Simulation summary

neopentane adsorbed on hydroxylated α-Al2O3(0001), with 15.3 bridging OH per nm², coverage 0.73 per nm², intact / ωB97M-V//r2SCAN+rVV10 (remark: not checked against measurements) / adsorbate binding energy E_b (more negative = stronger binding) -0.42 eV
otherwise H-covered GaN(0001), reaction OH* + H* → O* + H2(g) (elimination from an adsorbed fragment; the group's H leaves with the other site's H) at two neighbouring top atoms (Ga-OH and Ga-H), H on three top atoms in four, 1.05 nm² cell / rev-vdW-DF2//r2SCAN+rVV10 (remark: not checked against measurements; the surface rearranged as it relaxed) / reaction barrier 1.35 eV / E_a,rev (from adsorbed products) 0.34 eV
substrate-free Hf₀.₅Zr₀.₅O₂ film with a thickness of 6 cation layers, cut parallel to the (001) plane of the polar Pca21 crystal, polar axis c, Hf and Zr in alternate planes, 1×2 cell, with 2 × (OH⁻ added on the positive face and H⁺ added on the negative face), doped with 1 Ge for Hf per 53 Å² cell, dopants in the outermost cation layer at the polarization's positive face / LDA on r2SCAN+rVV10 geometries (remark: the same calculation in r2SCAN+rVV10 missed its lab check) / segregation energy from the film's middle (negative if favorable) -1.133 eV per Ge
SrPb (space group Cmcm), axes c < a < b / r2SCAN + Boltzmann transport with electron-phonon scattering (remark: this method missed its lab check on Hall coefficients for a constant mean free path; so anisotropic that a polycrystal's value can lie far from the mean) / 295 K ordinary Hall coeff. (low field, B along a, − for electrons, + for holes) -19.3 ×10⁻¹⁰ m³/C / ordinary R_H (B ∥ b, B → 0, 295 K) 16.0 ×10⁻¹⁰ m³/C / 295 K low-field ordinary Hall coefficient (B along c, electrons negative, holes positive) -3.40 ×10⁻¹⁰ m³/C / 295 K ordinary Hall coeff. (low field, avg. over directions, − for electrons, + for holes) -2.21 ×10⁻¹⁰ m³/C / lattice-scattering-limited Hall mobility at 295 K based on averages over directions 6.0 cm² V⁻¹ s⁻¹
otherwise H-covered Ge(001)-2×1, reaction GeH4(g) → GeH3* + H* (dissociative adsorption) at the two atoms of one dimer (bare Ge and bare Ge), 2.56 nm² cell / r2SCAN+rVV10 / zero-point vibrational contribution to the activation energy out of the adsorbed precursor state -0.05 eV / ZPE contribution to the saddle-point energy relative to the separated reactants -0.03 eV / ΔZPE_ads before reaction 0.02 eV / zero-point correction to ΔE_rxn, from the separated reactants to the product 0.03 eV
monoclinic (P21/c) Hf0.5Zr0.5O2 with Y on 6.25% of the cation sites, Ti on 3.12% of the cation sites and compensating vacancies on 1.56% of the O sites, stress-free, one quasi-random Zr15Hf14Y2TiO63 cell / DFT (PBEsol) (remark: not checked against measurements) / energy difference from the polar Pca2_1 phase, E − E(Pca2_1) -50.7 meV per formula unit
Mo (molybdenum) (space group Im3̄m), Br in an interstitial position, most stable site, Br next to 5 Mo, host Mo displaced off the lattice sites, Br taken from HBr with release of H2 / r2SCAN meta-GGA (remark: not checked against measurements; the small cell strains the interstitial, raising its energy) / solution energy without ZPE correction 9.17 eV / solution energy E_sol including zero-point energy 9.19 eV
two-atom system of uncharged Sr and Cs in free space, lowest electronic state found, relative to the separate atoms / scalar-relativistic PBE0 (remark: not checked against measurements) / interaction energy at a separation of 1.4 Å 71.13 eV / interaction energy at a separation of 1.5 Å 51.92 eV / interaction energy at a separation of 1.6 Å 37.80 eV / interaction energy at a separation of 1.8 Å 20.61 eV / interaction energy at a separation of 2 Å 11.54 eV / interaction energy at a separation of 2.2 Å 6.653 eV
monoclinic HfO2 (space group P21/c), vacancy of O next to interstitial H, charge -1, on the O site with 4 Hf at 2.14 to 2.25 Å, atom: O with 4 Hf at 2.09 to 2.28 Å, 2.2 Å from the defect / r2SCAN ΔSCF (remark: such values missed their lab check) / O 1s core-level shift relative to the same site in the perfect crystal -0.53 eV / O 1s core-level shift with respect to the site-averaged pristine bulk value -0.28 eV / initial-state contribution to the O 1s core-level shift relative to the same site in the perfect crystal -0.44 eV / core-hole screening component of the oxygen 1s XPS chemical shift vs. the same crystallographic site in the defect-free crystal -0.09 eV
β-Si3N4 (space group P63/m), Ge on Si's site next to a vacancy of Si, charge -1, spin 1/2, about C1 symmetry, nucleus: N with 2 Si at 1.69 Å, with the most spin / PBEsol on HSE06 geometries / isotropic part of the nitrogen-14 hyperfine tensor 20.4 MHz / axial part b of the ¹⁴N hyperfine interaction (A∥ = a_iso + 2b) 27.6 MHz / ¹⁴N NQCC 3.85 MHz / spin density integrated over the atom's Voronoi cell 0.601 electrons
zinc-blende SiGe, B replacing Ge paired with a vacancy on the Si sublattice, an ordered alloy, net spin 1 μB at charge 0 and 2 μB at charge -1 / HSE06 hybrid DFT (remark: the spin is unsure; such energies were too low in their lab check) / photon energy of vertical emission on electron capture at charge 0, if radiative 0.51 eV / E_opt (vertical), electron photoionization to the conduction band from charge -1 0.79 eV / vertical luminescence energy for valence-band hole capture, initial defect charge -1 0.30 eV / vertical valence-band-to-defect transition energy, initial charge 0 0.59 eV
InGaZnO₄ (amorphous, low density, 4.75 g/cm³), O atom (neighbours Ga at 1.86 Å (which has 4 O), Zn at 1.99 Å (4 O), In at 2.34 Å (6 O), In at 2.44 Å (5 O); 2.9 Å from the defect) at an O vacancy holding one H (charge -1; as H on metal; the missing O was bonded to 2 In and 1 Zn; nearest metals Zn at 1.8 Å, In at 2.3 Å, In at 2.3 Å, Ga at 3.2 Å and Ga at 3.7 Å) / HSE06 on r2SCAN geometries (remark: such values missed their lab check; a learned potential made the glass; metals trap two of the electrons, and in HSE06 such forms are almost never as stable as charge +1) / ¹⁷O QCC (C_Q) -3.74 MHz / asymmetry parameter η of the electric field gradient tensor 0.52
gas-phase reaction AlMe3(thf) → AlMe3 + THF, thf: tetrahydrofuran / a collision-limit estimate on ωB97M-V//PBE0-D3(BJ) (remark: not checked against measurements) / maximum possible log10 k∞ at 200 °C, k∞ in s⁻¹ 8.1 / maximum possible log10 k∞ at 300 °C, k∞ in s⁻¹ 9.8 / maximum possible log10 k∞ at 400 °C, k∞ in s⁻¹ 11.0
an adatom of Hf on free-standing monolayer 2H-WS2 / HSE06 hybrid DFT (remark: such values missed their lab check) / double donor level (+1/+2) above E_v -0.07 eV / double donor level (+1/+2) below E_c 2.44 eV / (+2/+1) charge transition level relative to the vacuum level -6.19 eV
ceria (CeO2) (space group Fm-3m), Si on O's site / r2SCAN with HSE06 band edges (remark: a further charge may be stable) / most positive thermodynamically stable charge state 6 e / lowest value of q among the stable charge states 5 e
one Rh atom on free-standing pristine monolayer 1T-ZrS2 / rev-vdW-DF2 on r2SCAN+rVV10 geometries (remark: the same calculation in r2SCAN+rVV10 missed its lab check; may not be converged) / energy at the top of the pass-through barrier, relative to the atom far from the sheet -2.84 eV